Compound; Symmetry; System; Method; Work function [eV]
Ti5C4O; Immm; (001) surface, film thickness 15.2 Å; r2SCAN meta-GGA; 3.50